Calculations on Zr$_4$ZnGeC$_2$ (No. 187) with r2SCAN yield a CIE L* of 75, a CIELAB a* of 0.00, a b* of 6 and a C* value in CIELAB color space of 6.
With r²SCAN+rVV10, we obtain for Rb$_2$KLaBr$_6$ (No. 14) an energy above the ground-state hull of 43 meV/atom, a crystal binding energy relative to isolated atoms of 3.68 eV atom⁻¹ and a density of 3.59 g/cm³.
With r2SCAN, we obtain for Pt$_6$CuZn$_5$ (No. 71) a reflectance (λ = 450 nm) of 53 %, a reflectance (λ = 550 nm) of 57 %, a reflectance (λ = 633 nm) of 60 % and a reflectance (λ = 650 nm) of 60 %.
With r²SCAN+rVV10 shifted to the HSE06 gap, we obtain for CsLi$_2$Br$_3$ (No. 60) a long-wavelength refractive index of 1.69, a high-frequency dielectric constant ε$_∞$ of 2.84, a n(589 nm) of 1.71, a Δn (long-wavelength limit) of 0.005, a Δn at 589 nm of 0.005 and an Abbe number (ν$_d$) of 39.